DFT-HSE06 run on structural model 3 of the Si(001)/SiO₂ interface, Si dangling bond (backed by three Si, a centre of the Pb family) with added F near the interface, in the silicon, 0.9 Å away from interface 1 (remark: one site in one model; the site was built around H, so may be tight; a lower structure may be missing; not checked against measurements) finished: energy gained on binding F from an interstitial site 8.1 Å deep in the Si (positive if bound), with E_F at the Si valence-band maximum = 2.31 eV, binding energy with respect to the fluorine interstitial 8.1 Å deep in the silicon (positive when bound) for a Fermi level in the middle of the silicon band gap = 2.87 eV, E_b (relative to F_i at 8.1 Å depth in Si, E_F = E_C of Si, positive if bound) = 2.71 eV